| crystal | space group | case | method | remark | result |
|---|---|---|---|---|---|
| V2Al3As3 | R32 | Mg on the Al site, dopant: Mg, 16.7% | DFT (PBEsol) | - | electronic DOS in a window of about ±0.4 eV centered on the Fermi energy 0.614 states/eV per atom; spin polarisation in the vicinity of the Fermi level -4.02 %; net spin magnetic moment per cell 5.098 Bohr magnetons; largest local spin magnetic moment μ_spin 1.271 Bohr magnetons |
| Cd5Mg | P-62m | - | PBE+D3(BJ) | - | electronic DOS in a window of about ±0.4 eV centered on the Fermi energy 0.264 states/eV per atom |
| TiZr2Se6 | C2/m | - | vdW-DF-cx | - | electronic DOS in a window of about ±0.4 eV centered on the Fermi energy 0.221 states/eV per atom |
| ordered Zr0.25Ti0.75N | Pm-3m | vanadium on the Zr site, substituted fraction x = 1/4 | DFT (PBEsol) | - | electronic DOS in a window of about ±0.4 eV centered on the Fermi energy 0.421 states/eV per atom |
| FeB-type TiSi | Pnma | Mg substituting for Ti, 25% Mg | DFT (PBEsol) | - | electronic DOS in a window of about ±0.4 eV centered on the Fermi energy 0.553 states/eV per atom |
| GaInNAs | P3m1 | - | SCAN | - | electronic DOS in a window of about ±0.4 eV centered on the Fermi energy 0.261 states/eV per atom |
| Mn2NH | R-3m | - | DFT (PBEsol) | - | electronic DOS in a window of about ±0.4 eV centered on the Fermi energy 0.577 states/eV per atom; spin polarisation in the vicinity of the Fermi level -6.34 %; largest local spin magnetic moment μ_spin 1.839 Bohr magnetons |
| PtSTe | P3m1 | Sb on the S site, dopant: Sb, 16.7% | PBE+D3(BJ) | - | electronic DOS in a window of about ±0.4 eV centered on the Fermi energy 0.285 states/eV per atom |
| In2Mg | C2/m | neutral vacant Mg site, supercell of 27 atoms | r2SCAN+rVV10 | - | electronic DOS in a window of about ±0.4 eV centered on the Fermi energy 0.409 states/eV per atom |
| CaGaN | P4/nmm | - | r2SCAN meta-GGA | doubtful | electronic DOS in a window of about ±0.4 eV centered on the Fermi energy 0.134 states/eV per atom |
| Fe2PtNi9 | P4/mmm | - | TPSS | - | electronic DOS in a window of about ±0.4 eV centered on the Fermi energy 0.997 states/eV per atom; spin polarisation in the vicinity of the Fermi level -52.71 %; largest local spin magnetic moment μ_spin 2.850 Bohr magnetons |
| In3NAsSb | Cm | - | vdW-DF | - | electronic DOS in a window of about ±0.4 eV centered on the Fermi energy 0.228 states/eV per atom |
| Mn | Fm-3m | - | WC | - | electronic DOS in a window of about ±0.4 eV centered on the Fermi energy 1.411 states/eV per atom |
| ordered Ta0.5Nb0.5C | R-3m | - | r2SCAN meta-GGA | - | electronic DOS in a window of about ±0.4 eV centered on the Fermi energy 0.324 states/eV per atom |
| TiTaSi4 | C2 | Mo substituting for Ti, 1 in 5 | DFT (PBEsol) | - | electronic DOS in a window of about ±0.4 eV centered on the Fermi energy 0.417 states/eV per atom |
| BiCo3InS2 | R-3m | Sn on the Bi site, substituted fraction x = 1/4 | DFT-LDA | - | electronic DOS in a window of about ±0.4 eV centered on the Fermi energy 0.579 states/eV per atom; spin polarisation in the vicinity of the Fermi level 1.83 %; net spin magnetic moment per cell 1.996 Bohr magnetons; largest local spin magnetic moment μ_spin 0.190 Bohr magnetons |
| Al4V7TiC4 | Pm | Nb on the vanadium site (site 7 of 7), dopant: Nb, 7.14% | DFT (PBEsol) | - | electronic DOS in a window of about ±0.4 eV centered on the Fermi energy 0.519 states/eV per atom |
| GaB2AsSb2 | P3m1 | Si on the B site (next to 3 As and 1 Sb), substituted fraction x = 1/8 | DFT (PBE) | - | electronic DOS in a window of about ±0.4 eV centered on the Fermi energy 0.187 states/eV per atom |
| NbTa5N6 | P-62m | - | DFT (PBE) | - | electronic DOS in a window of about ±0.4 eV centered on the Fermi energy 0.104 states/eV per atom |
| Ag13Mg3 | P4mm | Cd on the Ag site (site 8 of 9), substituted fraction x = 1/26 | DFT (PBE) | doubtful | electronic DOS in a window of about ±0.4 eV centered on the Fermi energy 0.229 states/eV per atom |
| ordered Zr0.5Ti0.5Si | Pmc21 | In on the Si site (next to 2 Si, 3 Ti and 4 Zr), substituted fraction x = 1/16 | r2SCAN meta-GGA | - | electronic DOS in a window of about ±0.4 eV centered on the Fermi energy 0.372 states/eV per atom |
| NbHfS4 | P-3m1 | - | rev-vdW-DF2 | - | electronic DOS in a window of about ±0.4 eV centered on the Fermi energy 0.339 states/eV per atom |
| LuThAl6 | P-6m2 | - | DFT-LDA | - | electronic DOS in a window of about ±0.4 eV centered on the Fermi energy 0.328 states/eV per atom |
| ordered Zr0.5Ti0.5H | Pmmm | - | r2SCAN+D3(BJ) | - | electronic DOS in a window of about ±0.4 eV centered on the Fermi energy 0.534 states/eV per atom |
| MoTaC2 | Imm2 | W on the Ta site, dopant: W, 25% | revPBE | - | electronic DOS in a window of about ±0.4 eV centered on the Fermi energy 0.456 states/eV per atom |
| Ga6PN2As3 | P31m | - | r2SCAN meta-GGA | - | electronic DOS in a window of about ±0.4 eV centered on the Fermi energy 0.045 states/eV per atom; energy of mixing ΔE_mix (reference states: Ga2PAs and Ga2NAs, both in space group P3m1) -19.57 meV per atom |
| AlTiO3 | R3c | neutral vacant Ti site, supercell of 40 atoms | r2SCAN meta-GGA | - | electronic DOS in a window of about ±0.4 eV centered on the Fermi energy 0.240 states/eV per atom; spin polarisation in the vicinity of the Fermi level 98.83 %; net spin magnetic moment per cell 4 Bohr magnetons; largest local spin magnetic moment μ_spin 0.493 Bohr magnetons |
| W3MoSi8 | Immm | - | DFT (PBEsol) | - | electronic DOS in a window of about ±0.4 eV centered on the Fermi energy 0.123 states/eV per atom |
| NbTaHf2N4 | P3m1 | neutral vacant Nb site, supercell of 32 atoms | r2SCAN meta-GGA | - | electronic DOS in a window of about ±0.4 eV centered on the Fermi energy 0.290 states/eV per atom |
| NbTaC | P3m1 | - | DFT (PBEsol) | - | electronic DOS in a window of about ±0.4 eV centered on the Fermi energy 0.375 states/eV per atom |
| Rb2Cd8As3P3 | P2/m | - | DFT (PBE) | doubtful | electronic DOS in a window of about ±0.4 eV centered on the Fermi energy 0.059 states/eV per atom |
| Pd2BaPAs | P4mm | - | MS2 | - | electronic DOS in a window of about ±0.4 eV centered on the Fermi energy 0.335 states/eV per atom |